DFT results

ωB97M-V//r²SCAN+rVV10 run on amorphous SiO2 with 4.1 OH per nm², etch step (*O)3SiF + H2O(g) → (*O)2SiF(OH) + *OH (H2O breaking the Si-O back bond), at a site where one Si atom starts bonded to F at 1.58, O at 1.60, O at 1.61, O at 1.64 Å, 1.45 nm² cell (remark: not checked against measurements; one patch of a glass that a learned potential made; one site of one small amorphous model; the reference surface relaxed to a lower form; the surface is metastable, as it has a lower form) finished: ΔE_ads before reaction (negative if bound) = -0.63 eV, reaction energy from the separated reactants to the product = -1.30 eV, lowest reaction energy found among the sites, separated reactants to product = -1.37 eV
HSE06-D3(BJ)//r²SCAN+rVV10 with a ωB97M-V cluster correction run on Cl/Si(001)-(2×1), reaction H2(g) + Cl* → H* + HCl(g) (exchange with a surface group; the two bonds swap partners) at a surface Ge atom next to Si, periodic surface cell, 2.36 nm² (remark: not checked against measurements) finished: adsorption energy of the reactant before it reacts (negative values mean binding) = -0.04 eV
rev-vdW-DF2//r²SCAN+rVV10 run on F-terminated Si(100)-(2×1) (one F per dimer atom), etch step F2(g) → F (on a further Si and a further Si) + F (on the site's neighbour Si), with the surface's Si-Si parted (the first reaction of F2 near the Si-Si dimer bond of (*O)2(*SiF)SiF; O inserted in two of its back bonds), supercell cross-section 1.18 nm² (remark: not checked against measurements) finished: ΔE_ads prior to reaction (< 0 when bound) = -0.10 eV, reaction energy from separated reactants to product = -6.33 eV
ωB97M-V//r²SCAN+rVV10 with a CCSD(T) cluster correction run on Cl-covered Ge(110), reaction GeH4(g) + Cl* → GeH3* + HCl(g) (exchange with a surface group; the two bonds swap partners) at a surface Ge atom, 1.36 nm² cell (remark: not checked against measurements; includes the strain of a crowded layer) finished: adsorption energy of the reactant before it reacts (negative values mean binding) = -0.21 eV, reaction energy from separated reactants to separated products = -0.16 eV
HSE06-D3(BJ)//r²SCAN+rVV10 run on amorphous Si3N4 with 4.3 F and 4.3 NH per nm², etch step (*N)3SiF + CHF3(g) → (*N)2SiF2 + *N(CHF2) (CHF3 breaking the Si-N back bond), at the Si that starts bonded to F at 1.58, N at 1.73, N at 1.77 and N at 1.80 Å, whose 1.73 Å bond breaks, 1.16 nm² cell (remark: not checked against measurements; one patch of a glass that a learned potential made; one site of one small amorphous model; the surface is metastable, as it has a lower form) finished: ΔE_ads prior to reaction (< 0 when bound) = -0.28 eV, product energy relative to the separated reactants at the best site found = -0.81 eV
RPBE//r²SCAN+rVV10 run on clean InP(001)-2×4 with mixed dimers, reaction Sb(CH3)3(g) → Sb(CH3)2* + CH3* (dissociative adsorption; Sb(CH3)2 goes to the In atom and CH3 to the P atom) at the two atoms of one dimer (bare In and bare P), 2.77 nm² cell (remark: not checked against measurements) finished: adsorption energy of the reactant before it reacts (negative values mean binding) = -0.24 eV, reaction energy relative to the separated reactants = -0.56 eV
r²SCAN+rVV10 run on H-passivated 4H-SiC(0001), reaction CH4(g) + H* → CH3* + H2(g) (exchange with a surface group; the two bonds swap partners) at a surface Si atom, periodic surface cell, 0.98 nm² (remark: not checked against measurements) finished: adsorption energy of the reactant before it reacts (negative values mean binding) = -0.08 eV, reaction energy from separated reactants to separated products = 0.18 eV, pre-desorption reaction energy, from separated reactants to adsorbed products = 0.15 eV, E_des (product) = 0.03 eV
HSE06-D3(BJ)//r²SCAN+rVV10 run on (0001) LaF3 surface, ligand transfer F* + Al(CH3)3 → CH3* + AlF(CH3)2, which hands CH3 to a top La atom (originally bonded to 9 F), 1.33 nm^2 surface supercell (remark: not checked against measurements) finished: ΔE_ads before reaction (negative if bound) = -1.60 eV, energy of the adsorbed product state with respect to the separated reactants = -0.40 eV